silicon pyrophosphate (SiP2O7) (space group P63/m) (-1% biaxial strain parallel to (0001)) was studied in MACE-MPA-0 (machine-learned potential), where its strain-induced change in total energy equals 1.108 meV per atom and its average in-plane normal stress (+ tensile, − compressive) equals -1.494 GPa. Mo8Nb2Ta (space group C2/m) (+2% biaxial strain parallel to (001)) was studied in PET-OMat-S (machine-learned potential), where its strain-induced change in total energy equals 12.94 meV per atom and its average in-plane normal stress (+ tensile, − compressive) equals 6.324 GPa. Ni4SiGe3 (space group Pm) ((010) plane strained biaxially by +3%, remaining dimensions unchanged) was studied in r2SCAN (remark: doubtful), where its strain-induced change in total energy equals 22.82 meV per atom. Within OFR2, RhIrSi2 (space group P21/m) (-1% biaxial strain parallel to (010)) is found to have a strain-induced change in total energy of 2.720 meV per atom and an average in-plane normal stress (+ tensile, − compressive) of -2.892 GPa. Ta8Nb2Pd (space group C2/m) (+1.6% uniaxial strain along [010], other dimensions held) was studied in SevenNet-0 (machine-learned potential), where its strain-induced change in total energy equals 3.086 meV per atom and its axial stress under uniaxial loading (tensile positive) equals 3.347 GPa. Within PET-OMat-S (machine-learned potential), Mn2N (space group Pnnm) (+2% biaxial strain in the (001) plane) is found to have a strain-induced change in total energy of 7.077 meV per atom and an average in-plane normal stress (+ tensile, − compressive) of 5.172 GPa. Within r2SCAN, Pd3Cr (space group I4/mmm) ((001) plane strained biaxially by -2.4%, remaining dimensions unchanged) (remark: doubtful) is found to have a strain-induced change in total energy of 20.30 meV per atom and an average in-plane normal stress (+ tensile, − compressive) of -9.710 GPa. Li3GaN2 (space group Ia-3) (-3% biaxial strain in the (110) plane) was studied in PET-OMat-S (machine-learned potential), where its strain-induced change in total energy equals 13.43 meV per atom and its average in-plane normal stress (+ tensile, − compressive) equals -8.001 GPa. Within PBEsol, AlGaPSb (space group P3m1) (shear strain of +2.25% between the [0001] and [11-20] directions) is found to have a strain-induced change in total energy of 1.053 meV per atom and a shear stress τ of 0.608 GPa. Within PET-OMat-S (machine-learned potential), Sn3RuY3Ge2 (space group P-62m) (uniaxial [1-100] strain of -0.75%) is found to have a strain-induced change in total energy of 0.036 meV per atom and an axial stress under uniaxial loading (tensile positive) of -0.071 GPa. Co6Nb7 (space group R-3m) (uniaxial [1-100] strain of +1%) was studied in PET-OMAD-S (machine-learned potential), where its strain-induced change in total energy equals 0.905 meV per atom and its axial stress under uniaxial loading (tensile positive) equals 2.146 GPa. Na3AuTe2 (space group I4132) (+2.4% uniaxial strain along [111]) was studied in MACE-MPA-0 (machine-learned potential), where its strain-induced change in total energy equals 1.504 meV per atom and its axial stress under uniaxial loading (tensile positive) equals 0.626 GPa.